DFT results

crystal  space group  system  functional  E_vac − EF [eV]  measured
Zr4IrCu  I422  (112) surface  r²SCAN  3.72  -
Ir2La3(21-31) surface  R-3, #148  -  PBEsol  2.93  -
Ce2Cu2Zn  C2/m  (001) surface  r²SCAN  3.91  -
Cu3KSb2(101) surface  C2/m, #12  -  r²SCAN  3.83  -
HfSc17B36(10-14) surface  R-3m, #166  -  r²SCAN  3.90  -
MoN(10-13) surface  P6_3/mmc, #194  -  r²SCAN  3.92  MoN (phase not stated): work function = 5.33 eV (capacitor top electrode material)
Nb2TiC2(131) surface  C2/c, #15  -  r²SCAN  3.93  -
PtCoO2(11-20) surface  R-3m, #166  NM calculation  r²SCAN  4.57  -